{"compound": "reaction HI* → H* + I* on Ir(111) precovered with 3.1 acac per nm²", "system": "1.61 nm² cell, acac: acetylacetonate", "method": "rev-vdW-DF2", "remark": "the layer has a lower arrangement that the search missed; the barrier may be far too high, as the path may not begin at the reactant's lowest pose; the layer rearranges into a higher form than its reference, and a lower one may exist; the search may have missed a lower arrangement of the layer; the saddle is mainly another motion than the bond's breaking", "dTS(I-H), breaking bond [angstrom]": 1.65, "transition-state imaginary-mode wavenumber with immobile slab atoms, sign dropped [cm⁻¹]": 253, "net Bader charge of the adsorbate at the transition state [e]": 0.16, "E_ZPE(TS) − E_ZPE(IS) [eV]": -0.01}
{"compound": "the reaction HI* → H* + I* on Mo(321) precovered with 6.3 I per nm²", "system": "1.11 nm² cell", "method": "rev-vdW-DF2", "dTS(I-H), breaking bond [angstrom]": 1.83, "transition-state imaginary-mode wavenumber with immobile slab atoms, sign dropped [cm⁻¹]": 493, "net Bader charge of the adsorbate at the transition state [e]": -0.16, "E_ZPE(TS) − E_ZPE(IS) [eV]": -0.07}